First-principles data

Zr-substituted GaN (P63mc, Ga-site dopant fraction 6.25%, dopant concentration 2.7×10²¹ cm⁻³), periodically repeated neutral dopants, lattice constants fixed at the undoped r2SCAN values, no SOC by TASK on r²SCAN geometries (remark: not checked against measurements; dopant states pin the Fermi level, so the carrier count is an estimate) → average energy above E_V of the second-lowest majority-spin Zr d-derived level in the CB 5.00 eV, lower edge of the second-lowest majority-spin Zr d resonance in the conduction band relative to the valence band maximum 4.94 eV, highest energy of the second majority-spin Zr d-like level from the bottom in the conduction band above the top of the valence band 5.11 eV, electron occupancy of the next-to-lowest majority-spin Zr d level lying in the conduction band 0.0 %, Zr site projection of the second-lowest spin-majority Zr d-derived conduction-band state 71 %